{"formula": "Ba3 Ni1 O9 Ru2 (10-10)", "sg": "P63/mmc", "xc": "r²SCAN", "E_ads(H) from r2SCAN [eV]": -0.948, "ΔE_ads(CO) at the r²SCAN level [eV]": -0.82, "r²SCAN adsorption energy difference ΔE_H − ΔE_CO [eV]": -0.13}
{"formula": "Cu5 La5 Ni2", "sg": "Cmcm", "xc": "r²SCAN", "formation energy from the elements [eV/atom]": -0.20}
{"formula": "K1 N2 Nb1", "sg": "Pbca", "xc": "r²SCAN", "formation energy from the elements [eV/atom]": -1.01}
{"formula": "Cu1 Li1 Mn1 O4", "sg": "Imma", "xc": "r²SCAN", "D_calc [g/cc]": 4.64, "energy relative to the most stable decomposition products [meV/atom]": -4, "cohesive energy of the solid [eV/atom]": 4.50}
{"formula": "Ba2InTaO6", "sg": "Fm-3m", "xc": "the study of doping limits (r2SCAN, against HSE06's band edges)", "depth of the n-type pinning level below the bottom of the conduction band [eV]": 1.80, "lowest Fermi level attainable by p-type doping, referenced to the VBM [eV]": 1.15, "lesser of the p-type doping limit above EV and the n-type doping limit below EC [eV]": 1.15}
{"formula": "karrooite (MgTi2O5)", "case": "(100) slab", "xc": "r²SCAN", "specific surface energy [J/m^2]": 1.00}
{"formula": "Na1 Nd1 O6 Ti2", "sg": "Pmc21", "xc": "the study of doping limits (r2SCAN, against HSE06's band edges)", "depth of the n-type pinning level below the bottom of the conduction band [eV]": -0.30, "lowest Fermi level attainable by p-type doping, referenced to the VBM [eV]": 2.00}
{"formula": "rhombohedral Sb2Se3", "xc": "HSE06", "calculated direct band gap [eV]": 0.32, "bandgap calculated with spin–orbit coupling (SOC) [eV]": 0.19, "experiment": "Sb2Se3 (orthorhombic, Pnma): smallest direct gap = 1.17 eV (298 K); Sb2Se3 (phase not stated): band gap = 1.2 eV (direct, approximate)"}
{"formula": "Ga1 N2 Ti3", "sg": "P63/mmc", "case": "isolated Ni solute atom", "xc": "r²SCAN", "Ni solution energy E_sol [eV]": 0.45, "nickel solution energy E_sol at saturation [eV]": 1.13, "ΔV_rel(Ni) [Å3]": -1.6}
{"formula": "B6 Ce1 Cr2", "sg": "Immm", "xc": "r²SCAN", "shear modulus μ [GPa]": 216, "Young modulus [GPa]": 503}
{"formula": "Ca2Hf3O8", "sg": "C2/m", "xc": "r²SCAN", "D_calc [g/cc]": 6.75, "energy relative to the most stable decomposition products [meV/atom]": 62, "cohesive energy of the solid [eV/atom]": 7.16}
{"formula": "alpha-K2ZnBr4 (001)", "xc": "r2SCAN+rVV10", "specific surface energy [J/m^2]": 0.21}